compound	space group	system	theory	calculated Eg [eV]	observed
SrGaAlTe4	P4/nbm	-	PBEsol+D3(BJ)	0.43	-
LaAuPd2	R3m	-	BLYP	0.00	-
hcp lead	#194	started as C2/m	HSE06 hybrid DFT	0.00	Pb (phase not stated): band gap 0 eV (a metal, no gap)
Sc4TiO8	C2/m	-	HSE06 hybrid DFT	4.50	-
double perovskite Ba2CdWO6	Fm-3m	-	r2SCAN meta-GGA	3.52	-
K2ScSbTe3S	#6	+2.4% uniaxial strain along [001]	r2SCAN meta-GGA	1.67	-
ZnGa2SnAs4	#121	-	HSE06 hybrid DFT	0.98	-
Sb2SSeTe	#11	-	HSE06+D3(BJ)	0.21	-
RhNiCu	#99	-	BEEF-vdW	0.00	-
Cd2PbS2Te	#44	on the lattice of Cd2HgS2Te	HSE06 hybrid DFT	1.66	-
V5Ni	#10	+1.5% biaxial strain in the (001) plane, other dimensions held	optB86b-vdW	0.00	-
Zn2ScGa3O8	#166	on the lattice of Zn2AlGa3O8	evGW0@r2SCAN	5.45	-